Simulation summary

With HSE12, we obtain for the (100) face of tetragonal YPd3Au4 (space group I4/mmm, No. 139) (film 4.1 angstroms in thickness) (remark: doubtful: it includes the strain energy of another functional's geometry) a surface energy σ of 1.20 J/m2.

Calculations on the (001) face of orthorhombic Ti3MoC3 (space group Cmcm, No. 63) (film 10.7 angstroms in thickness) with PET-OMAD-S (machine-learned potential) yield a surface energy σ of 2.01 J/m2.

With MACE-MPA-0+D3(BJ) (machine-learned potential), we obtain for the (110) face of cubic TiVCoAl (space group F-43m, No. 216) (film 8.4 angstroms in thickness) a surface energy σ of 2.84 J/m2.

Calculations on the (11-20) face of trigonal K6O2Se (space group P-31m, No. 162) (film 10.3 angstroms in thickness) with MACE-MPA-0 (machine-learned potential) yield a surface energy σ of 0.23 J/m2.

Calculations on the (11-20) face of hexagonal Cr2WMoN4 (space group P-6m2, No. 187) (film 5.6 angstroms in thickness) with DFT-PBEsol (remark: doubtful) yield a surface energy σ of 2.60 J/m2.

With r²SCAN+SOC, we obtain for the (10-10) face of rhombohedral RhCu5 (space group R32, No. 155) (film 7.6 angstroms in thickness) (remark: doubtful: it includes the strain energy of another functional's geometry) a surface energy σ of 1.93 J/m2.

Calculations on the (110) face of tetragonal Au4Ag3Al (space group P4/mmm, No. 123) (film 4.2 angstroms in thickness) with EAM (force field) yield a surface energy σ of 1.05 J/m2.

Calculations on the (101) face of tetragonal TaPd5Al4 (space group P4/mmm, No. 123) (film 11.6 angstroms in thickness) with PET-OMat-S (machine-learned potential) yield a surface energy σ of 1.64 J/m2.

With DFT-r2SCAN, we obtain for the (0001) face of rhombohedral Zn4Al (space group R-3m, No. 166) (film 10.9 angstroms in thickness) a surface energy σ of 0.67 J/m2.

With DFT-r2SCAN, we obtain for the (101) surface of Sc4ZrRh5 (space group P4/mmm) (12.4 Å film) a surface energy σ of 2.13 J/m2.

Calculations on the (11-20) surface of Ag3Cu (space group P-6m2) (7.0 Å film) with r²SCAN+D4 (remark: doubtful: the cells may differ in a second way, such as a distortion that only some of them made, so their differences needn't come from the stated change) yield a surface energy σ of 1.24 J/m2.

With DFT-PBEsol, we obtain for the (11-20) surface of CdZn3S2Te2 (space group P3m1) (10.3 Å film) a surface energy σ of 0.27 J/m2.

With PET-OMat-S (machine-learned potential), we obtain for the (010) face of orthorhombic LaYNiCu (space group Amm2, No. 38) (film 11.3 angstroms in thickness) a surface energy σ of 0.99 J/m2.

With DFT-r2SCAN, we obtain for the (10-11) face of rhombohedral Mg3Ga (space group R-3m, No. 166) (film 10.4 angstroms in thickness) (remark: doubtful: the cells may differ in a second way, such as a distortion that only some of them made, so their differences needn't come from the stated change) a surface energy σ of 0.66 J/m2.

With DFT-r2SCAN, we obtain for the (100) face of monoclinic AuZn5 (space group P2_1/m, No. 11) (film 7.7 angstroms in thickness) a surface energy σ of 1.11 J/m2.

With PET-MAD-S 1.6 (machine-learned potential), we obtain for the (001) face of orthorhombic Sr2Bi3 (space group Pnna, No. 52) (film 9.9 angstroms in thickness) (remark: doubtful: the cells may differ in a second way, such as a distortion that only some of them made, so their differences needn't come from the stated change) a surface energy σ of 0.65 J/m2.